Calculated properties

FeAuAs4 in P2/m
functional: AM05+SOC
theoretical band gap: 0.00 eV

Cu3AsTe4 in Pmn21, +1.5% biaxial strain in the (001) plane
functional: PBEsol+D3
theoretical band gap: 0.00 eV

MnNi2Al4 in R-3m
functional: LDA
theoretical band gap: 0.00 eV

MgZrTe$_{2}$ in P6$_{3}$/mmc, No. 194, at a pressure of 2 GPa
functional: r2SCANh
theoretical band gap: 0.67 eV